{"compound": "Pt3TeS4Se", "space_group": "R3", "system": "freestanding sheet, number of layers: 1", "method": "LDA", "remark": "doubtful: it includes the strain energy of another functional's geometry", "formation energy per atom [eV/atom]": -0.39}
{"compound": "Rb4Al5In", "space_group": "Imm2", "method": "SCAN+rVV10", "remark": "doubtful: it includes the strain energy of another functional's geometry", "formation energy per atom [eV/atom]": -0.04}
{"compound": "AgCuAl3", "space_group": "I4mm", "method": "SevenNet-0 (machine-learned potential)", "formation energy per atom [eV/atom]": -0.11}
{"compound": "Hf5SSe9", "space_group": "Cm", "system": "freestanding sheet, number of layers: 1", "method": "r²SCAN+D3(BJ)", "formation energy per atom [eV/atom]": -1.51}
{"compound": "Rb2SnI6", "space_group": "P21/c", "method": "r2SCAN", "formation energy per atom [eV/atom]": -1.18}
{"compound": "AgAu3Hg4Se2S2", "space_group": "P1", "method": "SOGGA", "remark": "doubtful: it includes the strain energy of another functional's geometry", "formation energy per atom [eV/atom]": -0.04}
{"compound": "MgHgCd6S4Se4", "space_group": "Pm", "method": "PET-MAD-S 1.6 (machine-learned potential)", "formation energy per atom [eV/atom]": -0.81}
{"compound": "ScNiCu", "space_group": "Cmcm", "method": "r²SCAN+rVV10", "formation energy per atom [eV/atom]": -0.36}